- Rh5Ba2Si4 (Fmmm, #69): r2SCAN ω_p 3.13 eV, root-mean-square Fermi velocity 3.51 ×10⁵ m/s, interconnect figure of merit ρλ 20.2 ×10⁻¹⁶ Ω m², lowest Drude plasma frequency 2.02 eV, max. plasma freq. 4.29 eV, product of bulk resistivity and mean free path (ρ_0λ) along the optimal axis 12.0 ×10⁻¹⁶ Ω m²
- Li2Cd3Se4O12 (P-1, #2): r²SCAN shifted to the HSE06 gap long-wavelength refractive index 1.82, ion-clamped dielectric constant 3.30, refractive index n (λ = 589 nm) 1.85, Δn (long-wavelength limit) 0.060, birefringence at 589 nm 0.064, Abbe's number 36
- AuCu2Cl6 (C2/c, #15): r²SCAN+U+rVV10 ω_p 0.59 eV, root-mean-square Fermi velocity 0.68 ×10⁵ m/s, interconnect figure of merit ρλ 105 ×10⁻¹⁶ Ω m², lowest Drude plasma frequency 0.52 eV, max. plasma freq. 0.67 eV, product of bulk resistivity and mean free path (ρ_0λ) along the optimal axis 86.8 ×10⁻¹⁶ Ω m²
- Y2Ni5C3 (P4/mbm): r2SCAN V/N 12.7 Å³ per atom
- V5Sb4 (I4/m, #87): r2SCAN K_0 63 GPa
- GaNiFe (P3m1, #156): r2SCAN average QTAIM charge of Fe 0.16 e, average QTAIM charge of Ni -0.35 e, average QTAIM charge of Ga 0.19 e
- Ag3TeF8 (C222, #21): r2SCAN Fermi-level density of states g(E_F) in the presence of SOC 0.44 per eV per atom
- AuIn2Se4 (I-4): r²SCAN+rVV10 d_NN(Au–Se) 2.57 Å, d_NN(In–Se) 2.61 Å